Computed values

β-Ga2O3 (C2/m), In on Ga's site next to Mg on Ga's site, charge +1, spin 1, on the Ga site with 6 O at a mean 2.00 Å and the Ga site with 6 O at a mean 2.00 Å, about C1 symmetry, nucleus: Ga with 4 O at 1.81 to 1.91 Å, 3.65 Å from the atom with the most spin by r²SCAN on HSE06 geometries (remark: the isotropic part lacks core polarization; in a test radical the isotropic part was over 25% off the all-electron value) -> isotropic hf interaction constant a of ⁶⁹Ga -41.1 MHz, ⁶⁹Ga anisotropic hyperfine parameter b (A∥ = a + 2b) 1.01 MHz
wurtzite GaN, complex formed by a tin-for-gallium substitution and interstitial hydrogen, charge +1, spin 1/2, about Cs symmetry, nucleus: Ga with 4 N at 1.93 to 1.95 Å, 3.27 Å from the atom with the most spin, mean of 2 alike by HSE06 (remark: this charge is never the stable one; the isotropic part lacks core polarization) -> isotropic hf interaction constant a of ⁶⁹Ga 31.9 MHz, ⁶⁹Ga anisotropic hyperfine parameter b (A∥ = a + 2b) 3.07 MHz